DFT results

According to DFT-PBE, the (100) surface of Ge4S3Se5 (space group C2) (5.1 Å film) has an IP of 5.3 eV.